DFT results

At the ωB97X-D3(BJ) level, the reactant complex of the gas-phase protolysis WBr5 + HN(CH3)2 → W(N(CH3)2)Br4 + HBr (doublet) shows a H-Br bond distance (bond that forms during the reaction) of 2.74 Å and a H-Br Mayer bond order (bond formed by the reaction) of 0.00.